DFT results

NbRuOsGa in F4̄3m
functional: r²SCAN
calculated band gap: 0.0 eV

Y₂SiCl₂ in P3̄m1
functional: HSE06
calculated band gap: 0.3 eV

K₃SiF₇ in P4/mbm
functional: HSE06
calculated band gap: 8.6 eV

CsNaAc₂O₄ in P3m1
functional: GGA-PBEsol
calculated band gap: 2.9 eV

KMgH₃ (potassium magnesium hydride) in Pm3̄m
functional: DD-r2SCANH
calculated band gap: 5.1 eV

Tl₂BaMo₂O₈ in R3̄m
functional: HSE06
calculated band gap: 4.7 eV

NbTe₄I in P1̄
functional: HSE06
calculated band gap: 0.7 eV

Cs₂O (dicesium oxide) in P3̄m1
functional: DD-r2SCANH with spin-orbit coupling
calculated band gap: 3.0 eV
measured: Cs2O (R-3m): band gap = 2.0 eV (approximate)